acid hydrolysis reaction of SiF3-OSn(OH)3 with H3O⁺ (aqueous Si–O cleavage, Sn silicate cluster model), 3 further explicit waters, etchant at 1 mol/L, associative path
functional: LC-ωPBE-D3(BJ)/SMD//B3LYP-D4
remark: this method missed its lab check; the change with temperature is unreliable; a structure keeps a stray imaginary mode; the metal has fewer neighbors than in many solids, so may react far more easily than its film; the metal may hold too few waters; forms with a further bridge, which can be much lower, were left out
log10(k_Eyring/s⁻¹) per bond at 80 °C with 1 mol/L etchant: 7.2
log10(k_Eyring/s⁻¹) per bond at 160 °C with 1 mol/L etchant: 7.8

aqueous-phase Si-O bond breaking of the silylated oxide or low-k film cluster model Si(CH2CH2CF3)(CH3)2-OSiH3 by F⁻, 3 further explicit waters, etchant at 1 mol/L, associative path
functional: r²SCAN-D4/SMD//B3LYP-D4
remark: this method missed its lab check; the change with temperature is unreliable
log10(k_Eyring/s⁻¹) per bond at 80 °C with 1 mol/L etchant: -1.8

aqueous cleavage of the Si-B bond of SiF3-BH3⁻ (a cluster model of boron-doped silicon) by water, 3 further explicit waters, in pure water, associative path
functional: LC-ωPBE-D3(BJ)/SMD//B3LYP-D4
remark: this method missed its lab check; the change with temperature is unreliable
log10 of the Eyring rate constant per bond (s⁻¹) in pure water at 80 °C: -8.7
log10 of the Eyring rate constant per bond (s⁻¹) in pure water at 160 °C: -6.3

aqueous Ga(OH)2(H2O)-AsH2 + OH⁻ reaction (Ga–As cleavage, GaAs cluster model), 2 further explicit waters, etchant at 1 mol/L, hydrolysis
functional: PBE0-D3(BJ)/SMD//B3LYP-D4
remark: this method missed its lab check; the change with temperature is unreliable; the metal has fewer neighbors than in many solids, so may react far more easily than its film; the metal may hold too few waters; ωB97M-V's barriers on metals are below measured ones
log10(k_Eyring/s⁻¹) per bond at 80 °C with 1 mol/L etchant: -0.5